Simulation summary

r2SCAN+rVV10//rev-vdW-DF2 gives the dissociation of adsorbed CHCHCHCHCHC into adsorbed CCHCHCHCHC and H on the Al/Ru-terminated RuAl(110) surface (remark: not checked against measurements; the slab's lower magnetic state isn't used) a surface reaction energy ΔE, each adsorbate in its own cell of -0.45 eV.

optB88-vdW//rev-vdW-DF2 gives Rh(acac)2* → Rh(acac)* + acac* on Rh(100) (acac: acetylacetonate) (remark: this method puts whole depositions too far uphill) a surface reaction energy ΔE, each adsorbate in its own cell of -0.08 eV.